{"formula": "La2Pd3Au4", "sg": "Fmmm", "case": "-2% biaxial strain in the (100) plane", "xc": "DFT-r2SCAN", "largest La–ligand distance in the first coordination shell [angstrom]": 3.572, "strain along the (100) plane normal [%]": 1.772}
{"formula": "BaMg2Si2O7", "sg": "C2/c", "case": "uniaxial strain ε = -1% along [100]", "xc": "GW (G₀W₀@r2SCAN)", "calculated band-gap energy [eV]": 7.34}
{"formula": "Ce2AgAuSi2", "sg": "P3m1", "case": "uniaxial strain ε = -1.5% along [1-100]", "xc": "DFT-PBEsol", "volume [Å³ per atom]": 21.1}
{"formula": "C14H24N2NiO15P4", "sg": "C2/c", "case": "biaxial ε∥ = -1%, (001) plane", "xc": "rVV10", "maximum local spin moment [Bohr magnetons]": 1.593}